Computed values

formula & space group & case & theory & remark & result \\
\hline
CaPdSi & P2$_1$/c, no. 14 & r2SCAN structure, axes b < a < c & r2SCAN with spin–orbit coupling + Boltzmann transport with a constant mean free path & the same calculation in r2SCAN missed its lab check & apparent carrier density from the size of the mean Hall coefficient at 295 K 7.93 ×10²² cm⁻³; Hall mobility at 295 K per nm of mean free path 0.294 cm²/(V s) \\
reaction Mo((CH3)3CN)2(N(CH3)2)2* + O* → Mo(CH3C(CH2)(CH3)N)((CH3)3CN)(N(CH3)2)2* + OH* on Mo(321) & - & - & r2SCAN+rVV10//rev-vdW-DF2 & the same calculation in rev-vdW-DF2 missed its lab check & activation barrier from the separately adsorbed reactants 1.79 eV \\
gaseous InMe(acac)⁻ & - & anion of: (acetylacetonato)(methyl)indium & ωB97M-V//ωB97X-D3(BJ) & - & ground-state spin multiplicity 1 \\
Hf$_{0.5}$Zr$_{0.5}$O$_2$:Si (Pca2₁, Si on 3.12% of cation sites) & - & stress-free, one quasi-random Zr16Hf15SiO64 cell & PBEsol & not checked against measurements & calculated band gap (counting any defect levels) 3.89 eV \\